Ta₂NbN₃ (R32, no. 155) | SevenNet-l3i5 (machine-learned potential) | average volume per atom: 11 Å³ per atom
PtSeTe (P3m1, no. 156), at 1 GPa | PBE+D3(BJ) | volume strain εV: -1.339 %
cubic CaF₂ | GW (G0W0@PBE) | theoretical E_gap: 10.4 eV; vs experiment: band gap = 12.0 eV (fluorite)
InGa3N4 (Pm) | DFT-PBE (remark: doubtful) | static k value: 13
ordered Ga₀.₅Al₀.₅N (P3m1, no. 156), +1.5% biaxial strain in the (0001) plane | DFT-PBEsol | electron band mass: 0.23 m₀
Sr2InVO6 (Fm-3m), on the lattice of Sr2InTaO6 | DFT-PBE | electron band mass: 2.19 m₀
CuGe₂SnO₅ (P3m1, no. 156) | rev-vdW-DF2 | electronic density of states near the Fermi level (within about 0.2 eV): 0.246 states/eV per atom | spin polarization near EF: -32.21 % | maximum site-projected spin moment: 0.132 μ_B
ordered GaSb₀.₂₅As₀.₇₅ (P4̄3m, no. 215) | PBE+D3(BJ) (remark: doubtful: it includes the strain energy of another functional's geometry) | E_f: -0.2 eV atom⁻¹
NiCoAl (F4̄3m, no. 216) | DFT-PBEsol | theoretical E_gap: 0.0 eV
ordered SrHf₀.₅Zr₀.₅O₃ (Fm3̄m, no. 225) | DFT-PBE | E_f: -3.3 eV atom⁻¹
ordered In₁.₅Al₀.₅O₃ (R3, no. 146), -0.8% biaxial strain in the (0001) plane | DFT (LDA) | average volume per atom: 11 Å³ per atom
ordered LiBr₀.₅Cl₀.₅ (R3̄m, no. 166) | DFT-PBE (remark: doubtful: it includes the strain energy of another functional's geometry) | relative energy vs. P4/mmm ordering: -5.112 meV/atom
ordered Ga₀.₅Al₀.₅As₀.₅Sb₀.₅ (R3m, no. 160), -0.8% biaxial strain in the (0001) plane | DFT-PBE | theoretical smallest valence-to-conduction band gap at the same k-point: 0.275 eV
Al₃PAs₂ (I4̄m2, no. 119) | optB88-vdW | theoretical E_gap: 1.7 eV
WNb₃S₇Se (P3m1, no. 156), -0.5% biaxial strain in the (0001) plane | revTPSS | theoretical E_gap: 0.0 eV
Sn₂AsF (Pmn2₁, no. 31), at 0.5 GPa | rev-vdW-DF2 | longest As–neighbour distance in the first coordination sphere: 2.783 Å | volume strain εV: -1.811 %